Computed values

Q: What does r²SCAN+D3(BJ) give for CaCdAsCl (space group #166) (keeping the CaZnAsCl lattice)?
A: The frequency of the lowest Γ-point optical mode (negative values denote imaginary frequencies) is 56.18 cm⁻¹.

Task: estimate the HSE06 hybrid DFT result for AgAuSn (space group #216).
Answer: frequency of the lowest Γ-point optical mode (negative values denote imaginary frequencies) 105.3 cm⁻¹

Q: What does HSE06 hybrid DFT give for Ir3PtAl4 (space group #47)?
A: The frequency of the lowest Γ-point optical mode (negative values denote imaginary frequencies) is 89.02 cm⁻¹.

Q: What does DFT (PBEsol) give for LaZn2InGe (space group #44)?
A: The frequency of the lowest Γ-point optical mode (negative values denote imaginary frequencies) is 30.47 cm⁻¹.

Q: What does MACE-MPA-0 (machine-learned potential) give for RbLi2CuS2 (space group #139)?
A: The frequency of the lowest Γ-point optical mode (negative values denote imaginary frequencies) is -29.48 cm⁻¹.

Q: What does PET-MAD-S 1.6 (machine-learned potential) give for Y4HfZrN6 (space group C2/m) (-2.4% biaxial strain in the (001) plane)?
A: The frequency of the lowest Γ-point optical mode (negative values denote imaginary frequencies) is 122.1 cm⁻¹.

Task: estimate the DFT (PBEsol) result for Ga2AlPAs2 (space group Cm).
Answer: frequency of the lowest Γ-point optical mode (negative values denote imaginary frequencies) 82.13 cm⁻¹, average κ_L at 300 K 29.38 W/m·K and average κ_L at 300 K (isotopically pure) 29.82 W/m·K

Task: estimate the MACE-MPA-0 (machine-learned potential) result for BaAl2O4 (space group P6322).
Answer: frequency of the lowest Γ-point optical mode (negative values denote imaginary frequencies) 59.66 cm⁻¹

Q: What does r2SCAN meta-GGA give for Sc4Zr2In2ON (space group #139)?
A: The frequency of the lowest Γ-point optical mode (negative values denote imaginary frequencies) is 89.79 cm⁻¹.

Task: estimate the MACE-MPA-0 (machine-learned potential) result for BaAuInGe2 (space group I4mm).
Answer: frequency of the lowest Γ-point optical mode (negative values denote imaginary frequencies) 42.85 cm⁻¹

Q: What does MACE-MPA-0 (machine-learned potential) give for TiFeCoSi (space group #216) (+1.5% (001) biaxial strain)?
A: The frequency of the lowest Γ-point optical mode (negative values denote imaginary frequencies) is 223.8 cm⁻¹.

Q: What does DFT (PBEsol) give for HfSeH2 (space group #160) (-0.75% (0001) biaxial strain)?
A: The frequency of the lowest Γ-point optical mode (negative values denote imaginary frequencies) is 171.8 cm⁻¹.